{"compound": "tetragonal zirconium silicate", "space_group": "I4₁/amd", "system": "N–vacancy complex (NO–VO), charge 0, spin 1/2, about Cs symmetry, nucleus: Zr with 6 O at 2.07 to 2.27 Å and 1 N at 2.12 Å, 3.06 Å from the atom with the most spin", "method": "HSE06", "remark": "this charge is never the stable one", "atomic f spin population ρf (PAW sphere) [electrons]": 0.001}